Computed values

r2SCAN run on single interstitial Bi atom in a-SiO2, charge state +2, averaged over the lowest-energy site in each cell (remark: this method missed its lab check; a learned potential made the glass) finished: distance from Bi to its nearest atom = 2.37 Å